Calculations on CdGeAs2 in I-42d, no. 122 (at the lattice parameters of CdSiAs2) with GGA-PBEsol yield a calculated Eg of 0.00 eV. In the lab, unstrained CdGeAs2 (I-42d) shows a band gap of 0.53 eV (0 K).
With MACE-MPA-0 (machine-learned potential), we obtain for YScAl2O6 in I-42m, no. 121 a formation energy from the elements of -3.32 eV atom⁻¹.
With SevenNet-l3i5 (machine-learned potential), we obtain for Co3NiTi2 in Amm2, no. 38 (remark: doubtful: it relaxed to a cell whose proportions differ from the given one's by over 8%) a G_VRH of 37.95 GPa, a Young's modulus E in the Hill approximation of 106.8 GPa, a ν (Hill average) of 0.407, a longitudinal sound velocity vl (polycrystalline) of 5.695 km/s, an isotropic aggregate VS of 2.253 km/s and a Debye temperature from elastic constants of 329.6 K.
Calculations on InGaAlN3 in Cmc21 (at 2.5 GPa) with GGA-PBEsol yield a CBM effective mass of 0.18 m0.